Computed values

PBE0-D3(BJ) gives the gas-phase reaction ZrCl3(OEt) → ZrHCl3 + MeCHO (remark: not checked against measurements) a reaction enthalpy at 298 K of 275.2 kJ/mol and a reaction entropy at 298 K and 1 bar of 161 J/(mol K).
ωB97M(2)//PBE0-D3(BJ) predicts that the gas-phase reaction Be(NEt2)2 → BeH(NEt2) + EtN=CHMe (remark: not checked against measurements) has a reaction enthalpy at 298 K of 168.0 kJ/mol.
CCSD(T)//PBE0-D3(BJ) predicts that the gas-phase reaction IrCl(PF3)2 + SiH4 → IrH(PF3)2 + SiH3Cl (remark: not checked against measurements) has a reaction enthalpy at 298 K of 48.1 kJ/mol.
ωB97M-V//PBE0-D3(BJ) predicts that the gas-phase reaction Zr(MeCp)2Me(OMe) + HF → Zr(MeCp)2MeF + MeOH (remark: not checked against measurements) has a reaction enthalpy at 298 K of -50.4 kJ/mol, a Gibbs energy of reaction at 298 K and 1 bar of -58 kJ/mol, a Gibbs energy of reaction at 500 K and 1 bar of -64 kJ/mol and a Gibbs energy of reaction at 700 K and 1 bar of -70 kJ/mol.
ωB97M-V//PBE0-D3(BJ) gives the gas-phase reaction Ge(OiPr)4 + H2O → Ge(OH)(OiPr)3 + iPrOH (remark: not checked against measurements) a reaction enthalpy at 298 K of 8.5 kJ/mol, a Gibbs energy of reaction at 298 K and 1 bar of -7 kJ/mol, a Gibbs energy of reaction at 500 K and 1 bar of -19 kJ/mol and a Gibbs energy of reaction at 700 K and 1 bar of -32 kJ/mol.
r2SCAN-D4//PBE0-D3(BJ) predicts that the gas-phase reaction RuCpEt(CO)2 + NH3 → RuCp(NH2)(CO)2 + C2H6 (remark: not checked against measurements) has a reaction enthalpy at 298 K of 21.3 kJ/mol.
PBE0-D3(BJ) predicts that the gas-phase reaction Al(C2H5)2(EtCp) → Al(cyclo[C(CH2)CHCHCHCH])(C2H5)2 + CH3 (remark: not checked against measurements) has a reaction enthalpy at 298 K of 307.4 kJ/mol and a reaction entropy at 298 K and 1 bar of 171 J/(mol K).
PBE0-D3(BJ)//ωB97X-D3(BJ) gives the gas-phase abstraction HfCl4 + CH3 → HfCl3 + CH3Cl (remark: the same calculation in ωB97M-V missed its lab check on transition metals' reaction enthalpies; strong spin-orbit coupling is left out) a reaction enthalpy at 298 K of 143.6 kJ/mol.
ωB97M-V//ωB97X-D3(BJ) gives the gas-phase reaction Al(CH3CH(CH3)O)(CH3)2 + SiH(OSiH3)3 → Al(Si(OSiH3)3)(CH3)2 + CH3CH(CH3)OH (second reactant: a molecular model of a hydride; surface modeled: silica) (remark: not checked against measurements; the new group bends back onto the metal, which a surface may not allow) a reaction enthalpy at 298 K of 160.4 kJ/mol, a Gibbs energy of reaction at 100 °C and 1 bar of 162.2 kJ/mol, a Gibbs energy of reaction at 200 °C and 1 bar of 161.9 kJ/mol, a Gibbs energy of reaction at 300 °C and 1 bar of 161.4 kJ/mol and a Gibbs energy of reaction at 400 °C and 1 bar of 160.8 kJ/mol.
PBE0-D3(BJ) predicts that the gas-phase reaction Ta((CH3)3CN)(N(CH3)2)3 → Ta(CH3C(CH3)N)(N(CH3)2)3 + CH3 (remark: not checked against measurements) has a reaction enthalpy at 298 K of 289.9 kJ/mol and a reaction entropy at 298 K and 1 bar of 201 J/(mol K).
PBE0-D3(BJ) predicts that the gas-phase reaction Ag(iPr-amd) + H2O → Ag(OH) + HiPr-amd (iPr-amd: N,N'-diisopropylacetamidinato) (remark: not checked against measurements) has a reaction enthalpy at 298 K of 55.5 kJ/mol and a reaction entropy at 298 K and 1 bar of 25 J/(mol K).
ωB97M-V//PBE0-D3(BJ) gives the gas-phase reaction Al(CH3CH(CH3)O)(C2H5)2 → Al(C2H5)2 + CH3CH(CH3)O (remark: not checked against measurements) a reaction enthalpy at 298 K of 495.7 kJ/mol.